{"formula": "rhombohedral strontium scandium oxide Sr₃Sc₄O₉", "sg": "R3", "xc": "r²SCAN, with faces that a learned potential relaxed and DFT didn't", "formation energy of a 5 nm particle, from slabs that a learned potential relaxed and DFT didn't [eV per atom]": -3.385}
{"formula": "HfNi3Si2", "sg": "C2/m", "xc": "r²SCAN, with faces that a learned potential relaxed and DFT didn't", "formation energy of a 5 nm particle, from slabs that a learned potential relaxed and DFT didn't [eV per atom]": -0.490}